| formula | space group | system | functional | result |
|---|---|---|---|---|
| dizirconium carbide | R-3m, rhombohedral | on the lattice of Ti2C | GGA-PBEsol | mean distance to the nearest neighbour 2.152 Å; mean distance from the Zr site to its 3 nearest neighbours 2.152 Å |
| CaLa2S4 | I-42d | +2% biaxial strain in the (001) plane, other dimensions held | GGA-PBEsol | mean distance to the nearest neighbour 2.892 Å; shortest distance from La to its first shell of neighbours 2.889 Å; longest distance from La to its first shell of neighbours 3.178 Å |
| CuPt-ordered In0.5Ga0.5Sb | R3m, rhombohedral | -2.25% biaxial strain in the (0001) plane, other dimensions held | GGA-PBE | mean distance to the nearest neighbour 2.705 Å; shortest distance from Sb to its first shell of neighbours 2.667 Å; longest distance from Sb to its first shell of neighbours 2.839 Å |
| ordered GeS0.5Se1.5 | - | ultrathin sheet, on the lattice of Hf2SSe3 | GGA-PBE | mean distance to the nearest neighbour 2.576 Å; height between the outermost atoms 3.049 Å; mean distance from the Ge site to its 6 nearest neighbours 2.599 Å |